Calculated properties

| crystal | space group | functional | result |
|---|---|---|---|
| dolomite CaMg(CO3)2 | R-3 | r²SCAN shifted to the HSE06 gap | threshold energy for direct absorption of 1 per micrometer 7.69 eV; calculated offset of the absorption onset above the band gap 0.48 eV; threshold energy for direct absorption of 10 per micrometer 7.83 eV; direct absorption coefficient at 589 nm 0.00 per μm; ideal solar cell efficiency η (thickness L = 0.5 μm, direct absorption) 0.0 % |
| Y-Ru-In compound Y₁₆Ru₅In₁₄ | P2/m | DFT-r2SCAN | calculated band gap Eg 0.00 eV |
| Na₂Ni(CN)₄·3H₂O | P1̄ | DFT-HSE06 | calculated band gap Eg 3.97 eV |
| thallium strontium zinc fluoride (Tl₄SrZn₃F₁₂) | Im3̄m | DFT-r2SCAN | distance between the nearest zinc and fluorine atoms 1.93 Å; distance between the nearest strontium and fluorine atoms 2.33 Å; distance between the nearest thallium and fluorine atoms 3.01 Å |
| Ca-Sn compound CaSn₃ | Pm3̄m | DFT-r2SCAN | volume-specific absorption cross-section σ_abs/V of a small sphere in H₂O (400–700 nm) 8.8 μm²/μm³; volume-specific absorption cross-section σ_abs/V of a small sphere in H₂O (700–1350 nm) 1.7 μm²/μm³ |
| C₆H₁₃NO₄ | P2/c | r²SCAN+rVV10 | occupation n_2p per N atom 2.3; normalized first moment of the occupied N 2p projected density of states about the VBM -6.23 eV |
| Eu₂Co(SO₄)₂(TeO₃)₂ | P1̄ | r²SCAN+U | Drude plasma frequency 0.39 eV; root mean square (RMS) electron velocity on the Fermi surface 0.47 ×10⁵ m/s; ρ0λ product 192 ×10⁻¹⁶ Ω m²; minimum plasma frequency 0.14 eV; ωp,max 0.64 eV; best-axis ρλ 86.9 ×10⁻¹⁶ Ω m² |
| Mg-Pd-In compound Mg₅Pd₂In₅ | C2/m | DFT-r2SCAN | ħω_p (intraband, unscreened) 5.97 eV; lowest principal unscreened plasma frequency 4.66 eV; lowest-energy plasmon 11.79 eV; Q_LSP (−ε′/ε″) at 633 nm 1.1; solar absorptance at zero transmittance 22 %; VLT (10 nm film) 21 % |
| Sc6Mg5Ag | Cmmm | DFT-r2SCAN | elastic stiffness constant C11 121 GPa; elastic stiffness constant C12 2.5 GPa; elastic stiffness constant C13 44.5 GPa; elastic stiffness constant C22 119 GPa; elastic stiffness constant C23 45.9 GPa; elastic stiffness constant C33 75.9 GPa |
| C₈H₁₄O₁₂Zn | P1̄ | r²SCAN+rVV10 | occupation n_2p per O atom 4.8; normalized first moment of the occupied O 2p projected density of states about the VBM -3.35 eV |
| rubidium iron chloride (Rb₂FeCl₄) | I4/mmm | r²SCAN+U+rVV10 | conduction-band effective mass 3.60 m_0 |
| BiMnSe₂Cl | C2/m | r²SCAN+rVV10 shifted to the HSE06 gap | calculated offset of the absorption onset above the band gap 0.32 eV; threshold energy for direct absorption of 10 per micrometer 2.55 eV; direct absorption coefficient at 589 nm 0.22 per μm; ideal solar cell efficiency η (thickness L = 0.5 μm, direct absorption) 15.8 % |